Compound  Case  Functional  Remark  Shortest edge of the pseudocubic cell [Å]  Middle edge of the pseudocubic cell [Å]  Longest edge of the pseudocubic cell [Å]
Zn-doped tetragonal (P42/nmc) ZrO2 with Zn on 3.12% of cation sites and compensating vacancies on 1.56% of O sites  lattice-matched to the polar phase's (111) plane under 0% biaxial strain, own minimum-energy orientation, cation disorder from a single Zr31ZnO63 SQS  r2SCAN  not checked against measurements  5.095  5.097  5.224
tetragonal (P42/nmc) HfO2 co-doped with 3.12 at.% Lu and 3.12 at.% Ta (cation basis)  stress-free, Hf30LuTaO64 SQS supercell, one configuration  HSE06  not checked against measurements; the tetragonal cell is distorted, and is tetragonal only on average  5.071  5.091  5.193
non-polar orthorhombic Hf0.5Zr0.5O2 (space group Pbcn)  lattice-matched to the polar phase's (001) plane under -1% biaxial strain, own minimum-energy orientation, cation disorder from a single Hf16Zr16O64 SQS  r2SCAN  not checked against measurements  5.000  5.214  5.694
monoclinic (P21/c) Hf0.5Zr0.5O2 with Sc on 6.25% of the cation sites and compensating vacancies on 1.56% of the O sites  clamped to the polar phase's (111) plane at +2% biaxial strain, in its own lowest orientation, one quasi-random Hf15Zr15Sc2O63 cell  PBEsol  not checked against measurements  4.947  5.111  5.308
polar orthorhombic (Pca21) Hf0.5Zr0.5O2 with Ti on 6.25% of the cation sites  lattice-matched to the polar phase's (001) plane under +2% biaxial strain, own minimum-energy orientation, cation disorder from a single Hf15Zr15Ti2O64 SQS  r2SCAN  not checked against measurements  4.988  5.131  5.370
Mn:Hf0.5Zr0.5O2 in the antipolar Pbca phase, 3.12 cation% Mn, with compensating V_O on 1.56% of O sites  stress-free, Zr16Hf15MnO63 SQS supercell, one configuration  r2SCAN+rVV10  not checked against measurements  5.010  5.079  5.238
Ga:Hf0.5Zr0.5O2 in the antipolar Pbca phase, 6.25 cation% Ga, with compensating V_O on 1.56% of O sites  lattice-matched to the polar phase's (001) plane under -1% biaxial strain, own minimum-energy orientation, cation disorder from a single Hf15Zr15Ga2O63 SQS  LDA  not checked against measurements  4.936  5.040  5.133
P42/nmc-phase Hf0.5Zr0.5O2 whose cation sites are 12.5% Nb and whose anion sites are 6.25% N  stress-free, Hf14Zr14Nb4O60N4 SQS supercell, one configuration  HSE06  not checked against measurements; the tetragonal cell is distorted, and is tetragonal only on average  5.066  5.068  5.232
antipolar orthorhombic (Pbca) Hf0.5Zr0.5O2 with Gd on 6.25% of the cation sites and compensating vacancies on 1.56% of the O sites  clamped to the polar phase's (111) plane at -1% biaxial strain, in its own lowest orientation, one quasi-random Hf15Zr15Gd2O63 cell  r2SCAN+rVV10  not checked against measurements  5.016  5.078  5.240
Al-Mo co-doped m-ZrO2 (P21/c), 12.5 cat% Al and 6.25 cat% Mo  stress-free, Zr26Al4Mo2O64 SQS supercell, one configuration  PBEsol  not checked against measurements  5.080  5.113  5.315
tetragonal polymorph of Hf0.5Zr0.5O2 (P42/nmc) with cerium replacing 12.5% of the host cations  stress-free, Hf14Zr14Ce4O64 SQS supercell, one configuration  HSE06  not checked against measurements  5.108  5.111  5.229
Y:ZrO2 in the antipolar Pbca phase, 6.25 cation% Y, with compensating V_O on 1.56% of O sites  stress-free, Zr30Y2O63 SQS supercell, one configuration  LDA  -  5.003  5.059  5.220
P42/nmc Hf0.5Zr0.5O2 containing 12.5 cation% Al, 6.25 cation% Ge and compensating vacancies on 3.12% of O sites  stress-free, Hf13Zr13Al4Ge2O62 SQS supercell, one configuration  HSE06  not checked against measurements; the tetragonal cell is distorted, and is tetragonal only on average  5.022  5.028  5.192
Ce:ZrO2 in the antipolar Pbca phase, 18.8 cation% Ce  stress-free, Zr26Ce6O64 SQS supercell, one configuration  r2SCAN  -  5.139  5.177  5.318
Mg-substituted polar orthorhombic Hf0.5Zr0.5O2 with Mg on 3.12% of cation sites and 1.56% of the O sites vacant to compensate it  lattice-matched to the polar phase's (111) plane under +3% biaxial strain, own minimum-energy orientation, cation disorder from a single Zr16Hf15MgO63 SQS  PBEsol  not checked against measurements  5.100  5.108  5.303
Mg-doped tetragonal (P42/nmc) HfO2 with Mg on 3.12% of cation sites and compensating vacancies on 1.56% of O sites  lattice-matched to the polar phase's (111) plane under +3% biaxial strain, own minimum-energy orientation, cation disorder from a single Hf31MgO63 SQS  r2SCAN+rVV10  not checked against measurements; the tetragonal cell is distorted, and is tetragonal only on average  5.087  5.096  5.238
P42/nmc ZrO2 containing 6.25 cation% La, 3.12 cation% Ti and compensating vacancies on 1.56% of O sites  stress-free, Zr29La2TiO63 SQS supercell, one configuration  PBEsol  not checked against measurements  5.108  5.113  5.182
Tm-doped tetragonal (P42/nmc) HfO2 with Tm on 12.5% of cation sites and compensating vacancies on 3.12% of O sites  stress-free, Hf28Tm4O62 SQS supercell, one configuration  PBEsol  not checked against measurements; the tetragonal cell is distorted, and is tetragonal only on average; nearer to cubic than to tetragonal  5.092  5.101  5.111
polar orthorhombic (Pca21) Hf0.5Zr0.5O2 with Al on 6.25% of the cation sites and compensating vacancies on 1.56% of the O sites  clamped to the polar phase's (001) plane at -2% biaxial strain, in its own lowest orientation, one quasi-random Hf15Zr15Al2O63 cell  r2SCAN  not checked against measurements  4.929  5.155  5.277
m-ZrO2 (space group P21/c) with substitutional La at 6.25% of cation sites and H at 3.12% of anion sites  stress-free, Zr30La2O62H2 SQS supercell, one configuration  r2SCAN+rVV10  not checked against measurements  5.156  5.262  5.299
Al-doped tetragonal (P42/nmc) ZrO2 with Al on 6.25% of cation sites and compensating vacancies on 1.56% of O sites  stress-free, Zr30Al2O63 SQS supercell, one configuration  PBEsol  not checked against measurements  5.053  5.053  5.170
tetragonal polymorph of Hf0.5Zr0.5O2 (P42/nmc) with cerium replacing 9.38% of the host cations  stress-free, Zr15Hf14Ce3O64 SQS supercell, one configuration  PBEsol  -  5.089  5.099  5.185
monoclinic (P21/c) ZrO2 with Lu on 12.5% of the cation sites and Ta on 12.5% of the cation sites  stress-free, one quasi-random Zr24Lu4Ta4O64 cell  r2SCAN  not checked against measurements  5.147  5.224  5.323
Mg-substituted m-phase HfO2 (P21/c) with a Mg cation fraction of 6.25% and a compensating O-vacancy fraction of 3.12%  lattice-matched to the polar phase's (001) plane under +2% biaxial strain, own minimum-energy orientation, cation disorder from a single Hf30Mg2O62 SQS  LDA  not checked against measurements  5.063  5.082  5.259